DFT results

Crystal, Space group, System, Functional, Result
CrTa4NbC6, "P2/m, no. 10", -, r2SCAN+rVV10, mean density of states in a window of roughly ±0.4 eV centred on EF 0.298 states/eV per atom; spin polarisation near the Fermi level 2.26 %; largest local magnetic moment (spin contribution) 2.348 μ_B
Co2PtNi, Pmma, at 4 GPa, EAM (force field), average volume per atom 11.6 Å3/atom
RbCaSbBr6, P312, -, DFT (r2SCAN), C33 9.70 GPa; C44 5.81 GPa; νH 0.328; aggregate compressional wave velocity VP 2.279 km s⁻¹; transverse acoustic velocity vT in polycrystalline form 1.154 km s⁻¹; Debye characteristic temperature from elastic data 113.2 K
Ag2B2SSe3, "P1, no. 1", P1 order with 42% unlike pairs, PET-OMat-S (machine-learned potential), average volume per atom 18.6 Å3/atom